{"formula": "MgZnO2 (Pmc21) with Nb on 3.12% of the Mg sites (6.6×10²⁰ cm⁻³)", "case": "ordered alloy, periodic array of neutral dopants, at the undoped r2SCAN lattice, no spin-orbit coupling", "xc": "DFT-r2SCAN", "remark": "the same calculation in HSE06 missed its lab check", "theoretical band-gap change ΔE_g for jellium electron doping of the pure host to the same carrier concentration [eV]": -0.014, "blue shift of the absorption edge of the undoped host at the same electron concentration in jellium [eV]": 0.747, "optical mass of the pristine host at the same free-electron density with compensating jellium [m_e]": 0.438, "unscreened ħω_p (undoped host, same electron count, jellium background) [eV]": 1.44}
{"formula": "Si3Ge (P-4m2) with As on 1.04% of the Si sites (3.8×10²⁰ cm⁻³)", "case": "ordered alloy, periodic array of neutral dopants, site beside 2 Si and 2 Ge, at the undoped r2SCAN lattice, site symmetry mm2, no spin-orbit coupling", "xc": "DFT-r2SCAN", "remark": "the same calculation in HSE06 missed its lab check; another form is close in energy, and other methods may prefer it", "theoretical band-gap change ΔE_g for jellium electron doping of the pure host to the same carrier concentration [eV]": 0.000}
{"formula": "ZnTe:Na (F-43m, N_Na = 2.8×10²⁰ cm⁻³, 1.56% of Zn sites)", "case": "neutral dopants in a periodic supercell, lattice constants fixed at the undoped r2SCAN+rVV10 values, without SOC", "xc": "TASK on r2SCAN geometries", "remark": "the same calculation in HSE06 missed its lab check", "theoretical band gap change of the undoped host at the same hole concentration in a jellium background [eV]": 0.000, "upward shift of the absorption onset energy (pristine host, same hole density, uniform neutralising background) [eV]": 0.199, "optical effective mass of the undoped host with the same number of holes in a jellium background [m_e]": 0.508, "unscreened plasma frequency ħω_p (undoped host, same hole density, compensating jellium) [eV]": 0.869}
{"formula": "tellurium-doped GaAlAs₂ (P-4m2) with [Te_As] = 1.4×10²¹ cm⁻³ (6.25% of that sublattice)", "case": "long-range-ordered alloy, regularly spaced neutral dopants, constrained to the pristine r2SCAN cell, no SO coupling", "xc": "TASK on r2SCAN geometries", "remark": "the same calculation in HSE06 missed its lab check", "theoretical band-gap change ΔE_g for jellium electron doping of the pure host to the same carrier concentration [eV]": -0.034}
{"formula": "BAs (F-43m) at 3.12% C occupancy of the As site (1.1×10²¹ C atoms per cm³)", "case": "periodic dopants in charge state q = 0, undoped lattice parameters from r2SCAN, w/o SOC", "xc": "LAK on r2SCAN geometries", "remark": "the same calculation in HSE06 missed its lab check", "theoretical band gap change of the undoped host at the same hole concentration in a jellium background [eV]": 0.018, "optical effective mass of the undoped host with the same number of holes in a jellium background [m_e]": 0.358, "unscreened plasma frequency ħω_p (undoped host, same hole density, compensating jellium) [eV]": 2.10}
{"formula": "GaSb:Si (F-43m, N_Si = 2.7×10²⁰ cm⁻³, 1.56% of Sb sites)", "case": "neutral dopants in a periodic supercell, lattice constants fixed at the undoped r2SCAN+rVV10 values, without SOC", "xc": "DFT-r2SCAN", "remark": "the same calculation in HSE06 missed its lab check", "theoretical band gap change of the undoped host at the same hole concentration in a jellium background [eV]": 0.000, "upward shift of the absorption onset energy (pristine host, same hole density, uniform neutralising background) [eV]": 0.308, "optical effective mass of the undoped host with the same number of holes in a jellium background [m_e]": 0.305, "unscreened plasma frequency ħω_p (undoped host, same hole density, compensating jellium) [eV]": 1.12}
{"formula": "2H-CdSe (P6₃mc) with In substituting for 2.78% of the Cd, 4.9×10²⁰ cm⁻³", "case": "neutral dopants in a periodic supercell, lattice constants fixed at the undoped r2SCAN+rVV10 values, without SOC", "xc": "LAK on r2SCAN geometries", "remark": "the same calculation in HSE06 missed its lab check", "theoretical band-gap change ΔE_g for jellium electron doping of the pure host to the same carrier concentration [eV]": -0.003, "blue shift of the absorption edge of the undoped host at the same electron concentration in jellium [eV]": 1.157, "optical mass of the pristine host at the same free-electron density with compensating jellium [m_e]": 0.337, "unscreened ħω_p (undoped host, same electron count, jellium background) [eV]": 1.41}
{"formula": "InN in the P63mc structure containing 8.9×10²⁰ sulfur impurities per cubic centimeter on 2.78% of the nitrogen lattice positions", "case": "periodic dopants in charge state q = 0, undoped lattice parameters from r2SCAN, w/o SOC", "xc": "TASK on r2SCAN geometries", "remark": "the same calculation in HSE06 missed its lab check", "theoretical band-gap change ΔE_g for jellium electron doping of the pure host to the same carrier concentration [eV]": -0.047, "blue shift of the absorption edge of the undoped host at the same electron concentration in jellium [eV]": 1.662, "optical mass of the pristine host at the same free-electron density with compensating jellium [m_e]": 0.391, "unscreened ħω_p (undoped host, same electron count, jellium background) [eV]": 1.77}
{"formula": "AlAs (F-43m) at 6.25% C occupancy of the As site (1.4×10²¹ C atoms per cm³)", "case": "periodic dopants in charge state q = 0, undoped lattice parameters from r2SCAN, w/o SOC", "xc": "DFT-r2SCAN", "remark": "the same calculation in HSE06 missed its lab check", "theoretical band gap change of the undoped host at the same hole concentration in a jellium background [eV]": 0.049, "optical effective mass of the undoped host with the same number of holes in a jellium background [m_e]": 0.583, "unscreened plasma frequency ħω_p (undoped host, same hole density, compensating jellium) [eV]": 1.80}
{"formula": "InN in the P63mc structure containing 4.5×10²⁰ selenium impurities per cubic centimeter on 1.39% of the nitrogen lattice positions", "case": "periodic dopants in charge state q = 0, undoped lattice parameters from r2SCAN, w/o SOC", "xc": "TASK on r2SCAN geometries", "remark": "the same calculation in HSE06 missed its lab check", "theoretical band-gap change ΔE_g for jellium electron doping of the pure host to the same carrier concentration [eV]": -0.024, "blue shift of the absorption edge of the undoped host at the same electron concentration in jellium [eV]": 1.263, "optical mass of the pristine host at the same free-electron density with compensating jellium [m_e]": 0.307, "unscreened ħω_p (undoped host, same electron count, jellium background) [eV]": 1.41}
{"formula": "MgZnO₂, Pmc2₁ phase, with 6.25% of Mg replaced by Hf (1.3 × 10^21 cm^-3)", "case": "long-range-ordered alloy, regularly spaced neutral dopants, constrained to the pristine r2SCAN cell, no SO coupling", "xc": "TASK on r2SCAN geometries", "remark": "the same calculation in HSE06 missed its lab check", "theoretical band-gap change ΔE_g for jellium electron doping of the pure host to the same carrier concentration [eV]": -0.182, "blue shift of the absorption edge of the undoped host at the same electron concentration in jellium [eV]": 1.354, "optical mass of the pristine host at the same free-electron density with compensating jellium [m_e]": 0.593, "unscreened ħω_p (undoped host, same electron count, jellium background) [eV]": 2.48}
{"formula": "Se-site-doped 2H-WSe₂ (P63/mmc) with an atomic ratio Cl/(Se + Cl) of 1% (3.2×10²⁰ cm⁻³)", "case": "ordered uncharged dopants in a bulk layered crystal, r2SCAN+rVV10-optimized lattice of the undoped material, spin-orbit effects ignored", "xc": "r2SCAN on r2SCAN+rVV10 geometries", "remark": "the same calculation in HSE06 missed its lab check", "theoretical band-gap change ΔE_g for jellium electron doping of the pure host to the same carrier concentration [eV]": -0.001, "optical mass of the pristine host at the same free-electron density with compensating jellium [m_e]": 0.544, "unscreened ħω_p (undoped host, same electron count, jellium background) [eV]": 0.904}
{"formula": "Zn₂SnO₄ (P₄₁₂₂) with 6.25% Si substitution for Zn (1.5×10²¹ cm⁻³)", "case": "ordered array of neutral impurities, 4 nearest-neighbor O, pure host's r2SCAN lattice, local symmetry 2, spin-orbit coupling neglected", "xc": "TASK on r2SCAN geometries", "remark": "the same calculation in HSE06 missed its lab check; another form is close in energy, and other methods may prefer it", "theoretical band-gap change ΔE_g for jellium electron doping of the pure host to the same carrier concentration [eV]": -0.104, "blue shift of the absorption edge of the undoped host at the same electron concentration in jellium [eV]": 1.736, "optical mass of the pristine host at the same free-electron density with compensating jellium [m_e]": 0.607, "unscreened ħω_p (undoped host, same electron count, jellium background) [eV]": 2.65}
{"formula": "Te-site-doped 2H-MoTe₂ (P63/mmc) with an atomic ratio As/(Te + As) of 1% (2.6×10²⁰ cm⁻³)", "case": "ordered uncharged dopants in a bulk layered crystal, r2SCAN+rVV10-optimized lattice of the undoped material, spin-orbit effects ignored", "xc": "LAK on r2SCAN+rVV10 geometries", "remark": "the same calculation in HSE06 missed its lab check", "theoretical band gap change of the undoped host at the same hole concentration in a jellium background [eV]": 0.000}
{"formula": "BP (F-43m) at 3.12% C occupancy of the B site (1.3×10²¹ C atoms per cm³)", "case": "periodic dopants in charge state q = 0, undoped lattice parameters from r2SCAN, w/o SOC", "xc": "DFT-r2SCAN", "remark": "the same calculation in HSE06 missed its lab check", "theoretical band-gap change ΔE_g for jellium electron doping of the pure host to the same carrier concentration [eV]": -0.010, "optical mass of the pristine host at the same free-electron density with compensating jellium [m_e]": 0.413, "unscreened ħω_p (undoped host, same electron count, jellium background) [eV]": 2.11}
{"formula": "AlSb:Be (F-43m, N_Be = 2.7×10²⁰ cm⁻³, 1.56% of Al sites)", "case": "neutral dopants in a periodic supercell, lattice constants fixed at the undoped r2SCAN+rVV10 values, without SOC", "xc": "TASK on r2SCAN geometries", "remark": "the same calculation in HSE06 missed its lab check", "theoretical band gap change of the undoped host at the same hole concentration in a jellium background [eV]": 0.010, "optical effective mass of the undoped host with the same number of holes in a jellium background [m_e]": 0.395, "unscreened plasma frequency ħω_p (undoped host, same hole density, compensating jellium) [eV]": 0.967}
{"formula": "ZnSe (F-43m) at 6.25% Na occupancy of the Zn site (1.4×10²¹ Na atoms per cm³)", "case": "periodic dopants in charge state q = 0, undoped lattice parameters from r2SCAN, w/o SOC", "xc": "HSE06 on r2SCAN geometries", "remark": "this method missed its lab check", "theoretical band gap change of the undoped host at the same hole concentration in a jellium background [eV]": 0.000, "upward shift of the absorption onset energy (pristine host, same hole density, uniform neutralising background) [eV]": 0.448, "optical effective mass of the undoped host with the same number of holes in a jellium background [m_e]": 0.691, "unscreened plasma frequency ħω_p (undoped host, same hole density, compensating jellium) [eV]": 1.66}
{"formula": "SiGe (F-43m) at 6.25% Be occupancy of the Ge site (1.5×10²¹ Be atoms per cm³)", "case": "long-range-ordered alloy, regularly spaced neutral dopants, constrained to the pristine r2SCAN cell, no SO coupling", "xc": "TASK on r2SCAN geometries", "remark": "the same calculation in HSE06 missed its lab check", "theoretical band gap change of the undoped host at the same hole concentration in a jellium background [eV]": 0.070, "optical effective mass of the undoped host with the same number of holes in a jellium background [m_e]": 0.367, "unscreened plasma frequency ħω_p (undoped host, same hole density, compensating jellium) [eV]": 3.32}
{"formula": "anatase TiO₂ (I41/amd) with Sb/(Sb+Ti) = 3.12% (9.1×10²⁰ cm⁻³)", "case": "periodic dopants in charge state q = 0, undoped lattice parameters from r2SCAN, w/o SOC", "xc": "LAK on r2SCAN geometries", "remark": "the same calculation in HSE06 missed its lab check", "theoretical band-gap change ΔE_g for jellium electron doping of the pure host to the same carrier concentration [eV]": 0.041, "optical mass of the pristine host at the same free-electron density with compensating jellium [m_e]": 0.906, "unscreened ħω_p (undoped host, same electron count, jellium background) [eV]": 1.18}
{"formula": "AlAs:C (F-43m, N_C = 6.8×10²⁰ cm⁻³, 3.12% of As sites)", "case": "periodic dopants in charge state q = 0, undoped lattice parameters from r2SCAN, w/o SOC", "xc": "TASK on r2SCAN geometries", "remark": "the same calculation in HSE06 missed its lab check", "theoretical band gap change of the undoped host at the same hole concentration in a jellium background [eV]": 0.028, "optical effective mass of the undoped host with the same number of holes in a jellium background [m_e]": 0.557, "unscreened plasma frequency ħω_p (undoped host, same hole density, compensating jellium) [eV]": 1.30}
{"formula": "Si3Ge (P-4m2) with Te on 1.04% of the Si sites (3.8×10²⁰ cm⁻³)", "case": "ordered alloy, periodic array of neutral dopants, site beside 2 Si and 2 Ge, at the undoped r2SCAN lattice, site symmetry mm2, no spin-orbit coupling", "xc": "TASK on r2SCAN geometries", "remark": "the same calculation in HSE06 missed its lab check; another form is close in energy, and other methods may prefer it", "theoretical band-gap change ΔE_g for jellium electron doping of the pure host to the same carrier concentration [eV]": -0.024}
{"formula": "heavily doped InGaZnO₄ (R3m) in which 1.4×10²¹ tantalum atoms per cm³ replace 11.1% of the zinc atoms", "case": "periodically doped crystal, Ga and Zn segregated by layer, neutral dopants in a C_s configuration, cell held at the pristine r2SCAN size and shape, no spin-orbit interaction", "xc": "LAK on r2SCAN geometries", "remark": "the same calculation in HSE06 missed its lab check; another form is close in energy, and other methods may prefer it", "theoretical band-gap change ΔE_g for jellium electron doping of the pure host to the same carrier concentration [eV]": 0.043, "blue shift of the absorption edge of the undoped host at the same electron concentration in jellium [eV]": 1.903, "optical mass of the pristine host at the same free-electron density with compensating jellium [m_e]": 0.622, "unscreened ħω_p (undoped host, same electron count, jellium background) [eV]": 2.46}
{"formula": "2H-WSe2 (P63/mmc) with Sb on 2.08% of the Se sites (6.7×10²⁰ cm⁻³)", "case": "bulk layered crystal, periodic array of neutral dopants, at the undoped r2SCAN+rVV10 lattice, no spin-orbit coupling", "xc": "TASK on r2SCAN+rVV10 geometries", "remark": "the same calculation in HSE06 missed its lab check", "theoretical band gap change of the undoped host at the same hole concentration in a jellium background [eV]": 0.004}
{"formula": "BP (F-43m) at 6.25% S occupancy of the P site (2.7×10²¹ S atoms per cm³)", "case": "periodic dopants in charge state q = 0, undoped lattice parameters from r2SCAN, w/o SOC", "xc": "LAK on r2SCAN geometries", "remark": "the same calculation in HSE06 missed its lab check", "theoretical band-gap change ΔE_g for jellium electron doping of the pure host to the same carrier concentration [eV]": -0.022, "optical mass of the pristine host at the same free-electron density with compensating jellium [m_e]": 0.451, "unscreened ħω_p (undoped host, same electron count, jellium background) [eV]": 2.86}